Calculated properties

Within GGA-PBEsol, SrCaWMoO₈ (I4̄, no. 82) is found to have a wavenumber of the lowest-lying optical phonon at the Brillouin zone centre (negative if imaginary) of 80.76 cm⁻¹, a mean clamped-ion dielectric constant of 3.838, a static refractive index n(0) averaged over directions of 1.959 and a linear birefringence (e-ray index minus o-ray index) of 0.013. Within rev-vdW-DF2, Hf₅In (P4/mmm, no. 123) (remark: doubtful: it includes the strain energy of another functional's geometry) is found to have a formation energy per atom of 0.01 eV atom⁻¹.